Task: estimate the r2SCAN meta-GGA result for a Si_P center (site 3 of 4) in As4 Ga3 In5 P4 in #160 (1 in 12).
Answer: calculated widest gap near the Fermi level 0.246 eV and calculated gap between filled and empty levels 0.000 eV

Task: estimate the DFT (PBEsol) result for a (0001)-oriented Ga1 In8 Sn6 surface in #148 (12.7 Å film).
Answer: mean distance to the nearest neighbour 3.062 Å, distance between the film's outermost nuclei 11.30 Å and shortest distance between two atoms 2.963 Å

Task: estimate the HSE06 hybrid DFT result for Nb substituting for Al (next to 8 Al and 4 Ti) in TiAl2 in I41/amd (1 in 16).
Answer: density of states within about 0.4 eV of the Fermi level 0.361 states/eV per atom

Q: What does r2SCAN+SOC give for a neutral Sr_Ba center in Ag6 Ba2 Sr1 in #162 (27-atom cell)?
A: The density of states within about 0.4 eV of the Fermi level is 0.392 states/eV per atom.